DFT results

crystal; symmetry; method; result
Au4AgI5; C2221; HSEsol; net magnetic moment μ 0.00 Bohr magnetons per atom
AlGaBaO4; P63; HSE06 hybrid DFT; calculated band-gap energy 5.49 eV
Ta2CaNaO4F; P-6c2; r2SCAN meta-GGA; V/N 12.3 Å³/atom
Ba3PbS4; Pm-3m; r2SCAN+rVV10, averaged at 300 K; ⟨mh*⟩ 0.31 m0